Simulation summary

According to PBEsol, Cd3HgS3Te in P3m1, No. 156 has a formation energy of -0.4 eV/atom.

According to rVV10, C8H5BrN2O6 in P-1, No. 2 has a formation energy of -0.3 eV/atom.

At the PBEsol level, AsGaHNa in P63mc, No. 186 shows a formation energy of -0.3 eV/atom.

According to WC, La3MgRu in Pm-3m, No. 221 has a formation energy of -0.1 eV/atom.